Calculated properties

According to r²SCAN, ZnCo$_2$Zr$_2$ (space group No. 127) has a nearest neighbours (Co–Co) of 2.34 Å, a nearest neighbours (Zr–Co) of 2.59 Å and a nearest neighbours (Co–Zn) of 2.78 Å.

According to r²SCAN, AgBaGe (space group No. 51) has a mean Bader basin volume (Ba) of 28.9 Å³, a mean Bader basin volume (Ag) of 29.8 Å³ and a mean Bader basin volume (Ge) of 28.2 Å³.

According to r²SCAN, Ba6AuIn2 (space group P21/c) has a states at Fermi level with spin-orbit coupling of 0.80 per eV per atom.

At the r2SCAN+U level, Ca2LaMn2O7 (space group Cmcm) shows a mean Bader charge (Ca) of 1.59 e, a mean Bader charge (La) of 2.15 e, a mean Bader charge (Mn) of 1.90 e and a mean Bader charge (O) of -1.30 e.